DFT results

free-standing HfO$_2$ slab (parent phase: monoclinic P21/c, orientation: (111), cation layers: 6), bare by one-shot HSE06 on r2SCAN+rVV10 orbitals and geometries (remark: not checked against measurements) => surface energy σ (mean of both faces) 1.35 J/m², E − E(bulk monoclinic P21/c) 341.9 meV per cation
substrate-free ZrO$_2$ film with a thickness of 6 cation layers, cut parallel to the (010) plane of the polar Pca21 crystal, polar axis c, with 2 HCl taken up on each face per 27 Å² cell by HSE06 on r2SCAN+rVV10 geometries (remark: not checked against measurements) => surface energy σ (mean of both faces, relative to the crystal and free HCl at 0 K) -0.19 J/m², energy with respect to the bulk monoclinic (P21/c) phase and isolated HCl at 0 K 8.8 meV per cation, energy of the parent bulk crystal relative to the bulk monoclinic (P21/c) phase 62.7 meV per cation, total-energy change on adsorption per HCl added to the pristine slab (negative if stabilizing) -1.622 eV
vacuum-separated Hf$_{0.5}$Zr$_{0.5}$O$_2$ (001) slab containing 2 cation planes and constructed from the tetragonal structure (space group P42/nmc), indexed on a 3.6 × 3.6 × 5.2 Å cell, Hf and Zr in alternate planes, in-plane lattice relaxed, with areas as cut, bare, held to its symmetry by PBEsol on r2SCAN+rVV10 geometries (remark: not checked against measurements; keeps its phase only while its symmetry is held) => surface energy σ (mean of both faces) 0.70 J/m², E − E(bulk monoclinic P21/c) 668.0 meV per cation, unsigned vacuum potential jump ΔV$_{vac}$ between opposite faces 0.00 eV